Calculations on the (10-10) surface of Ti2NbAl3 (space group P-3m1) (11.7 Å film) with DFT-PBE yield an electronic density of states near the Fermi level (within about 0.2 eV) of 0.833 states/eV per atom. With DFT-PBEsol, we obtain for the (10-10) surface of Sc2In (space group P63/mmc) (13.0 Å film) an electronic density of states near the Fermi level (within about 0.2 eV) of 1.037 states/eV per atom. Calculations on a (110)-oriented surface of BaCaSi<sub>4</sub> (space group C222<sub>1</sub>, No. 20) (13.0 Å thick) with BLYP yield an electronic density of states near the Fermi level (within about 0.2 eV) of 0.304 states/eV per atom. With DFT-PBEsol, we obtain for a (110)-oriented surface of Heusler MnNi<sub>2</sub>Sb (space group Fm-3m, No. 225) (6.3 Å thick) an electronic density of states near the Fermi level (within about 0.2 eV) of 0.711 states/eV per atom, a spin polarization P close to the Fermi level of -15.40 % and a largest atomic spin magnetic moment of 3.775 μ_B.